Computed values

Within PBEsol, P substituting for As in Sc8CAs3S3 in R-3m (1 in 6) is found to have an electronic density of states near the Fermi level (within about 0.4 eV) of 0.510 states/eV per atom.
Ti2RuNiBi2 in I-42d was studied in HSE06, where its a-axis length equals 6.117 Å, its c-axis lattice parameter equals 12.19 Å, its D<sub>calc</sub> equals 9.806 g/cm^3, its average nearest-neighbor distance equals 2.593 Å and its Ni–neighbour distance averaged over the 8 closest atoms equals 2.639 Å.
Sb<sub>S</sub> (site 2 of 3) in monoclinic Zn<sub>6</sub>S<sub>3</sub>Se<sub>2</sub>Te in Cm (1 of 9 replaced) was studied in HSE06, where its theoretical maximum gap around the Fermi energy equals 1.264 eV, its theoretical energy gap between occupied and unoccupied states equals 0.120 eV, its total magnetic moment per cell equals 1 μB and its max. atomic spin moment m<sub>s</sub> equals 0.266 μB.
Ge<sub>Al</sub> in cubic Co<sub>2</sub>FeAl in Fm-3m (1 of 8 replaced) was studied in r2SCAN, where its a-axis length equals 5.663 Å, its average distance from the dopant site to its 8 nearest neighbors equals 2.440 Å and its relative change in mean atomic volume equals 0.225 %.
Within MACE-MPA-0 (machine-learned potential), the (110) surface of TiVMoCo in F-43m (4.2 Å film) is found to have a surface energy σ of 2.14 J/m2.
Within r2SCAN, F substituting for N (site 1 of 3) in Hf6VCN6 in I4/mmm (8.33% F) is found to have an a-axis length of 3.140 Å, a c-axis lattice parameter of 33.36 Å, an average distance from the dopant site to its 6 nearest neighbors of 2.506 Å and a relative change in mean atomic volume of 3.518 %.
Within HSE06, Sr2PdAuIn4 in Amm2 is found to have an electronic density of states near the Fermi level (within about 0.2 eV) of 0.340 states/eV per atom.
The (001) surface of HfFeGe in P4/nmm (18.7 Å film) was studied in r2SCAN, where its average nearest-neighbor distance equals 2.500 Å, its slab thickness between the outermost nuclei equals 15.73 Å and its shortest interatomic distance equals 2.416 Å.
Within SevenNet-l3i5 (machine-learned potential), the (0 1 0) face of monoclinic MgCdSSe in Pm (10.4-Å-thick slab) is found to have a surface energy σ of 0.41 J/m2.
tetragonal Pd<sub>6</sub>CuAs in I4/mmm was studied in PBEsol (remark: without LO-TO splitting), where its highest phonon wavenumber at q = 0 (without LO–TO splitting) equals 232 cm⁻¹.
Zn<sub>Li</sub> (site 3 of 3) in monoclinic Li<sub>2</sub>NbO<sub>3</sub> in C2/m (1 of 12 replaced) was studied in PBEsol, where its substitutional energy equals 3.03 eV.
Within r2SCAN, the (11-20) surface of YAlCO in P63mc (8.6 Å film) is found to have a conduction band minimum below the vacuum level of 1.96 eV.